Calculations on BaLaNb2O3N3 (Pmc21) with r2SCANh yield a theoretical Eg^dir of 2.47 eV, a theoretical energy gap including spin-orbit interaction of 2.44 eV, a volumetric mass density of 6.67 g/cm3 and a formation energy ΔEcp relative to the most competing phases of 6 meV per atom.